Simulation summary

compound & functional & remark & separation work [J/m²] & adhesion work (no more than twice the surface energy of the metal) [J/m²] & contact angle [deg] \\
\hline
film of Ta(110) on tetragonal zirconia-type ZrO$_2$(101) & r2SCAN+rVV10 & this method failed a lab check: a work of adhesion's change between two substrates & 2.40 & 2.40 & 99 \\
film of Rh(001) on β-gallia-type Al$_2$O$_3$(100) & r2SCAN+rVV10 & this method failed a lab check: a work of adhesion's change between two substrates & 0.94 & 0.94 & 134 \\